Simulation summary

Within DFT (r2SCAN), amorphous TiN (remark: not checked against measurements; a learned potential made the glass) is found to have a density of 4.77 g/cm³ and a rough bulk modulus of 200 GPa.
O/bcc-W(100) (3.7 atoms nm⁻², randomly deposited, then annealed) (average of 2 samples, 161 Å² surface supercell) was studied in DFT (r2SCAN) (remark: not checked against measurements; the bare face reconstructs in this cell), where its fraction of reflected electrons that keep their in-plane wavevector equals 0.48 and its fraction of electrons reflected into another band equals 0.39.